β-Ga2O3 (C2/m) with Ta on 1.67% of the Ga sites (6.3×10²⁰ cm⁻³) (periodic array of neutral dopants, site beside 6 O, at the undoped r2SCAN lattice, no spin-orbit coupling) was studied in LAK on r²SCAN geometries (remark: not checked against measurements), where its mean energy of the second-lowest majority-spin Ta d level in the conduction band (above the valence band edge) equals 4.86 eV, its bottom of the second-lowest majority-spin Ta d level in the conduction band (above the valence band edge) equals 4.78 eV, its top of the second-lowest majority-spin Ta d level in the conduction band (above the valence band edge) equals 5.00 eV, its filling of the second-lowest majority-spin Ta d level in the conduction band equals 0.0 % and its share on Ta of the second-lowest majority-spin Ta d level in the conduction band equals 68 %.